Calculated properties

According to HISS, substitutional N at the O site in low-density amorphous InGaZnO4 (ρ = 5.53 g/cm³) (at an O site originally bonded to Zn at 1.98 Å, In at 2.15 Å, In at 2.40 Å, In at 2.40 Å) (remark: a learned potential made the glass; not checked against measurements, and a related check on crystals missed; one site in one model) has a transition level below conduction band (+1/-1) of 0.51 eV and a transition level above valence band (+1/-1) of 2.93 eV.